4H-ZnS; r2SCANh; computed smallest valence-to-conduction band gap at the same k-point: 3.527 eV; vs measured: band gap 3.85 eV (4H)
GaInCu2O4 (space group P2/m); r2SCAN; computed smallest valence-to-conduction band gap at the same k-point: 0.953 eV
15R-SiC (space group R3m); HSE06; computed smallest valence-to-conduction band gap at the same k-point: 4.301 eV; vs measured: SiC (3C, F-43m): smallest direct gap 6.0 eV (298 K)
cubic NbKO3; PBEsol; computed smallest valence-to-conduction band gap at the same k-point: 2.167 eV